First-principles data

[r²SCAN shifted to the HSE06 gap] Cs3Pm(PO4)2 (P-3m1, no. 164) (remark: 4f levels left out): energy at which direct absorption first reaches 1 per micrometre = 6.56 eV, computed onset–gap separation (E_onset − E_gap) = 0.16 eV, energy at which direct absorption first reaches 10 per micrometre = 7.08 eV, coefficient of direct absorption for 589 nm light = 0.00 per μm, ideal solar cell efficiency η (thickness L = 0.5 μm, direct absorption) = 0.0 %
[r²SCAN+U shifted to the HSE06 gap] orthorhombic manganese(II) orthovanadate: energy at which direct absorption first reaches 1 per micrometre = 3.07 eV, computed onset–gap separation (E_onset − E_gap) = 0.09 eV, energy at which direct absorption first reaches 10 per micrometre = 3.43 eV, coefficient of direct absorption for 589 nm light = 0.00 per μm, ideal solar cell efficiency η (thickness L = 0.5 μm, direct absorption) = 3.6 %
[r²SCAN+rVV10 shifted to the HSE06 gap] LiH2Cl (Amm2, no. 38): energy at which direct absorption first reaches 1 per micrometre = 7.86 eV, computed onset–gap separation (E_onset − E_gap) = 0.07 eV, energy at which direct absorption first reaches 10 per micrometre = 8.11 eV, coefficient of direct absorption for 589 nm light = 0.00 per μm, ideal solar cell efficiency η (thickness L = 0.5 μm, direct absorption) = 0.0 %
[r²SCAN shifted to the HSE06 gap+SOC] CsK2PbCl5 (Immm, no. 71): energy at which direct absorption first reaches 1 per micrometre = 3.35 eV, computed onset–gap separation (E_onset − E_gap) = 0.08 eV, energy at which direct absorption first reaches 10 per micrometre = 3.35 eV, coefficient of direct absorption for 589 nm light = 0.00 per μm, ideal solar cell efficiency η (thickness L = 0.5 μm, direct absorption) = 1.9 %
[r²SCAN+U shifted to the HSE06 gap] Ca5Co3Si4O16 (P-1, no. 2): energy at which direct absorption first reaches 1 per micrometre = 5.26 eV, computed onset–gap separation (E_onset − E_gap) = 0.68 eV, energy at which direct absorption first reaches 10 per micrometre = 6.80 eV, coefficient of direct absorption for 589 nm light = 0.00 per μm, ideal solar cell efficiency η (thickness L = 0.5 μm, direct absorption) = 0.0 %
[r²SCAN+rVV10 shifted to the HSE06 gap] C12H12Cl2GaN (P21, no. 4): energy at which direct absorption first reaches 1 per micrometre = 3.94 eV, computed onset–gap separation (E_onset − E_gap) = 0.02 eV, energy at which direct absorption first reaches 10 per micrometre = 3.96 eV, coefficient of direct absorption for 589 nm light = 0.00 per μm, ideal solar cell efficiency η (thickness L = 0.5 μm, direct absorption) = 0.0 %
[r²SCAN shifted to the HSE06 gap] CsKPdH4 (I-4m2, no. 119): energy at which direct absorption first reaches 1 per micrometre = 3.73 eV, computed onset–gap separation (E_onset − E_gap) = 0.05 eV, energy at which direct absorption first reaches 10 per micrometre = 4.37 eV, coefficient of direct absorption for 589 nm light = 0.00 per μm, ideal solar cell efficiency η (thickness L = 0.5 μm, direct absorption) = 0.4 %
[r²SCAN+rVV10 shifted to the HSE06 gap] LiGeSbF6 (P3, no. 143): energy at which direct absorption first reaches 1 per micrometre = 5.51 eV, computed onset–gap separation (E_onset − E_gap) = 0.16 eV, energy at which direct absorption first reaches 10 per micrometre = 5.88 eV, coefficient of direct absorption for 589 nm light = 0.00 per μm, ideal solar cell efficiency η (thickness L = 0.5 μm, direct absorption) = 0.0 %